DFT results

When the (101) surface of K2FeP2O7 (P-421m) (ending in half a plane of O over K, half a plane of O and PO, from the bulk band edges) is calculated with r2SCAN+U, the ionization energy is 4.87 eV.
When the (110) surface plane of Sc$_{2}$La$_{2}$O$_{5}$ (Imma) (terminated by a half layer of ScO over LaO) is calculated with r2SCAN, the work function is 2.86 eV.
When alpha-CaSiO$_{3}$ (C2/c) is calculated with r2SCAN, the energy of formation is -3.26 eV/atom. Measurements on CaSiO3 (phase not stated) find a formation enthalpy of -379 kcal/mol (298 K).
We ran HSE06 on I on N's site in ThNI (P4/nmm) and found that its transition level above valence band (+2/+1) is 3.17 eV and its transition level below conduction band (+2/+1) is 0.55 eV.
When the (100) surface plane of SnSr$_{4}$Se$_{5}$ (I4) (terminated by a half layer of SnSe over SrSe) is calculated with r2SCAN+rVV10, the empty surface states below conduction bottom is 0.14 eV and the tensile surface stress averaged over directions is 0.4 N/m.
We ran r2SCAN with HSE06 band edges on Ni on Ga's site in RbGaCr2O8 (C2/m) and found that its emission width at 300 K (electron capture at charge 0) is 0.62 eV.
When the (100) surface plane of AlIn$_{2}$Sb$_{3}$ (I-4m2) (terminated by AlIn2Sb3 over AlIn2Sb3, from the bulk band edges) is calculated with r2SCAN+rVV10, the electron affinity is 4.11 eV.
We ran r2SCAN on a neutral S vacancy in Sc2SeS2 (Immm) (S-rich) and found that its defect formation energy is 4.21 eV.
When a Be-on-Cu antisite in BeCu$_{2}$SiS$_{4}$ (I-42m) is calculated with HSE06, the transition level above valence band (+1/0) is 2.19 eV, the transition level below conduction band (+1/0) is 0.52 eV, the transition level above valence band (0/-1) is 2.24 eV and the transition level below conduction band (0/-1) is 0.47 eV.
When a random mixed crystal of Rh$_{0.254}$Au$_{0.746}$ (Fm-3m) is calculated with r2SCAN, the volume is 16.5 Å³/atom.
We ran r2SCAN on the (0001) surface plane of CdCuPr (P-62m) (terminated by Pr$_{3}$Cu over Cu$_{2}$Cd$_{3}$) and found that its work function is 2.88 eV.
When the (112) surface plane of PbLi$_{4}$O$_{4}$ (Cmcm) (terminated by Li over 2 O, from the bulk band edges) is calculated with HSE06, the ionization energy is 6.95 eV.